Calculated properties

compound & system & method & remark & minimum bond distance r$_{min}$(O–Zr) [angstrom] & maximum bond distance r$_{max}$(O–Zr) [angstrom] & O–Si bond length to the adsorbate [angstrom] \\
\hline
hydroxylated (001) face of monoclinic-phase ZrO$_2$ bearing 7.5 bridging OH groups per square nanometer & surface O atom (bonded to 2 Zr, and to Si of the adsorbate; level with the adsorbate-free surface's top heavy atom) beside the adsorbed product of the step O-H* + SiMe3(NMe2) → O-SiMe3* + HNMe2, adsorbate coverage of 0.93 per nm² & r²SCAN+rVV10 & the product may have lower forms & 2.16 & 2.21 & 1.66 \\